Within r2SCAN with semicore states, an O atom (bonded to 3 In and 1 Ga at 1.93 to 2.26 Å) in amorphous-phase InGaZnO4 (quenched sample no. 8, free of defects) (remark: such values missed their lab check; a learned potential made the glass) is found to have a C_Q(¹⁷O) of -2.11 MHz.